With DFT-r2SCAN, we obtain for an O atom (bonded to 2 In and 1 Ga; to 2 In, 1 Ga and 1 Zn without the defect; 2.31 Å from the defect) at an O vacancy (charge +2; the missing O was bonded to 2 In and 1 Ga; nearest metals In at 2.1 Å, In at 2.3 Å, Ga at 2.7 Å, Ga at 3.3 Å and Ga at 3.9 Å) in amorphous InGaZnO4 of low density (4.75 g/cm³) (remark: such values missed their lab check; a learned potential made the glass) a quadrupole coupling C_Q of ¹⁷O of 4.12 MHz and a field-gradient asymmetry η of 0.69.
Calculations on an O atom (bonded to 1 In, 1 Ga and 1 Zn at 1.82 to 2.11 Å) in amorphous 1:3:2 indium-gallium-zinc oxide (defect-free, quenched sample 5) with DFT-r2SCAN (remark: such values missed their lab check; a learned potential made the glass) yield a quadrupole coupling C_Q of ¹⁷O of 5.22 MHz and a field-gradient asymmetry η of 0.66.